Calculated properties

[DFT-r2SCAN] Janus SnSSe: reciprocal of the direction-averaged inverse hole effective mass = 0.695 m0
[DFT-PBE] orthorhombic Br2 Ca2 O1 (space group Cmmm): reciprocal of the direction-averaged inverse hole effective mass = 1.082 m0
[GFN1-xTB (tight binding)] rhombohedral ordered Ge0.2Si0.8 (space group R3m), uniaxial strain ε = +3% along [0001]: reciprocal of the direction-averaged inverse hole effective mass = 0.279 m0, strain-induced change in total energy = 8.153 meV per atom, σ (uniaxial, tension positive) = 3.853 GPa
[DFT-PBE] monoclinic Al2 In1 N3 (space group Cm) (remark: doubtful): reciprocal of the direction-averaged inverse hole effective mass = 1.121 m0
[r²SCAN+rVV10] SnPtS4 (space group P-3m1): reciprocal of the direction-averaged inverse hole effective mass = 1.349 m0
[optB88-vdW] monoclinic O4 Si1 Ti1 (space group C2), ε_biax = +1% in the (010) plane (remark: doubtful): reciprocal of the direction-averaged inverse hole effective mass = 2.027 m0
[DFT-PBEsol] trigonal Mg1 O6 Zn5 (space group P3m1): reciprocal of the direction-averaged inverse hole effective mass = 0.578 m0
[DFT (LDA)] GaAl3S6 (space group Cm) (remark: doubtful): reciprocal of the direction-averaged inverse hole effective mass = 0.770 m0
[DFT-r2SCAN] Pb3SnHf2O9 (space group P4/mmm) (remark: doubtful): reciprocal of the direction-averaged inverse hole effective mass = 1.750 m0
[r²SCAN+rVV10] hexagonal BN, ε_biax = -1.5% in the (0001) plane (remark: doubtful): reciprocal of the direction-averaged inverse hole effective mass = 0.982 m0
[DFT (LDA)] monoclinic Ge4 S2 Se1 Te1 (space group Pm), ε_biax = +2% in the (001) plane: reciprocal of the direction-averaged inverse hole effective mass = 0.525 m0, strain-induced change in total energy = 4.436 meV per atom, average in-plane stress (tensile positive) = 1.695 GPa
[DFT-PBEsol] MgPb2S2Se (space group Imm2), -3% biaxial strain in the (001) plane (remark: doubtful: the gap is so narrow that the bands may be inverted): reciprocal of the direction-averaged inverse hole effective mass = 0.268 m0